Simulation summary

compound, system, functional, mass-weighted displacement ΔQ between the charge states (+1/0) [amu^½ Å], largest displacement of an atom between the charge states (+1/0) [Å]
cubic GaAs, "Pt_i, total magnetic moment 1 μB for q = +1 and 0 μB for q = 0", HISS, 5.51, 0.30